DFT results

PBE gives BF<sub>2</sub>LiO (Pna2<sub>1</sub>) a ΔH<sub>f</sub> of -2.76 eV per atom. r²SCAN+U gives RbTlFe2O4 (R-3) a ρ<sub>calc</sub> of 5.85 g/cm3 and a formation energy with respect to competing phases of 2 meV per atom. r2SCAN predicts that Fe3Co4Ge (Im-3m) has a net spin moment of 1.96 μB/atom. r2SCAN predicts that Bi<sub>2</sub>CN<sub>2</sub>O<sub>2</sub> (Fmmm) has a cell volume per atom of 15.1 Å³/atom. PBEsol predicts that Heusler InMgNi<sub>2</sub> has a ρ<sub>calc</sub> of 7.52 g/cm3 and a DOS(E<sub>F</sub>) of 0.57 per eV per atom. PBE+U predicts that F<sub>4</sub>Fe<sub>2</sub>O (P2/m) has a largest atom-resolved magnetic moment of 3.85 μ_B, a net magnetization of 0.00 T and an energy change from FM to the most stable non-FM ordering of -250 meV per magnetic atom. r²SCAN+U predicts that AsCrO<sub>3</sub> (P6<sub>3</sub>mc) has a net spin moment of 0.00 μB/atom. r²SCAN+D4 gives F<sub>2</sub>Hg<sub>4</sub>S (C2) a ρ<sub>calc</sub> of 9.35 g/cm3. PBE gives CaCu<sub>3</sub>V<sub>4</sub>O<sub>12</sub> (calcium copper vanadium oxide) (Im-3) a ΔH<sub>f</sub> of -1.94 eV per atom. PBE0 gives Ba<sub>2</sub>Zr<sub>3</sub>F<sub>16</sub> (barium zirconium fluoride) (P-1) a cell volume per atom of 20.7 Å³/atom. r2SCAN gives Rb<sub>2</sub>LiLaBr<sub>6</sub> (rubidium lithium lanthanum bromide) (Fm-3m) a ΔH<sub>f</sub> of -2.05 eV per atom. r²SCAN+rVV10 predicts that CsTlSe<sub>2</sub> (cesium thallium selenide) (I4/mcm) has a net spin moment of 0.00 μB/atom. r²SCAN+U predicts that Rb<sub>2</sub>NiF<sub>6</sub> (rubidium nickel fluoride) (Fm-3m) has a theoretical energy gap of 3.01 eV. r2SCAN gives cubic ZrO2 (Fm-3m) an optical dielectric constant calculated with r2SCAN of 5.32. In experiments on it, the electronic permittivity is 4.8 (cubic). r2SCAN predicts that cubic O<sub>3</sub>SrTi has a ρ<sub>calc</sub> of 5.11 g/cm3, a formation energy with respect to competing phases of -46 meV per atom and a cohesive energy (E<sub>coh</sub>) of 6.45 eV per atom. Experimentally, it has a density of 5.12 g/cm³ (293 K). r2SCAN gives intermetallic Y<sub>3</sub>Mg<sub>2</sub>Sn<sub>3</sub> (P6<sub>3</sub>/mcm) a ρ<sub>calc</sub> of 5.23 g/cm3, a formation energy with respect to competing phases of 112 meV per atom, a cohesive energy (E<sub>coh</sub>) of 3.81 eV per atom and a DOS(E<sub>F</sub>) of 0.18 per eV per atom. r2SCAN predicts that Ac<sub>2</sub>VTcO<sub>6</sub> (actinium vanadium technetium oxide) (R-3) has a net spin moment of 0.00 μB/atom. r2SCAN predicts that intermetallic ZrCoInGa<sub>4</sub> (P4/mmm) has a net spin moment of 0.00 μB/atom. r²SCAN+U gives SrY2Fe2O7 (P42/mnm) a ΔH<sub>f</sub> of -2.93 eV per atom. RPBE against the same structure gives Na<sub>2</sub>ZnO<sub>2</sub> (sodium zinc oxide) (Ibam) (compare: structure) a RPBE energy relative to the lower-energy structure reported for its trial of 17 meV per atom. r2SCAN gives Mn2FeSi (F-43m) a shear modulus G of 100 GPa and an E-modulus of 241 GPa. HSE06 gives NiZr<sub>2</sub>S<sub>4</sub> (nickel zirconium sulfide) (Cm) a theoretical energy gap of 0.72 eV. r²SCAN+rVV10 predicts that LuZnScTe<sub>4</sub> (lutetium zinc scandium telluride) (Imma) has a ΔH<sub>f</sub> of -1.19 eV per atom. HSE06 gives LiI (lithium iodide) (Im-3) a theoretical minimum vertical gap between the valence and conduction bands of 5.49 eV, a ρ<sub>calc</sub> of 1.24 g/cm3 and a formation energy with respect to competing phases of 137 meV per atom. Experimentally, LiI (Fm-3m) has a band gap of 5.9 eV and a density of 4.08 g/cm³ (theoretical density). HSE06 predicts that Al<sub>2</sub>H<sub>2</sub>O<sub>10</sub>Si<sub>3</sub> (P1) has a theoretical energy gap of 7.33 eV. HSE06 predicts that TiNb<sub>2</sub>Br<sub>6</sub> (titanium niobium bromide) (P1) has a theoretical minimum vertical gap between the valence and conduction bands of 1.36 eV. r2SCAN gives intermetallic ScMgCu (P-62m) (spin-unpolarized) a ρ<sub>calc</sub> of 3.95 g/cm3, a cohesive energy (E<sub>coh</sub>) of 3.36 eV per atom and a DOS(E<sub>F</sub>) of 0.83 per eV per atom. PBE gives CsAcCl<sub>4</sub> (cesium actinium chloride) (I4<sub>1</sub>/amd) (spin-unpolarized) a ΔH<sub>f</sub> of -2.35 eV per atom. r2SCAN gives Sc4EuS5 (R-3m) a shear modulus G of 56 GPa and an E-modulus of 139 GPa. HSEsol gives Mg<sub>2</sub>ZnP<sub>2</sub> (magnesium zinc phosphide) (P2<sub>1</sub>/c) a theoretical energy gap of 1.43 eV. r2SCAN predicts that BaCeAc3O7 (R3m) has a largest atom-resolved magnetic moment of 0.90 μ_B and a net magnetization of 0.00 T. DD-r²SCANH with spin-orbit coupling gives Rb2CdCl4 (I4/mmm) a theoretical energy gap of 6.68 eV.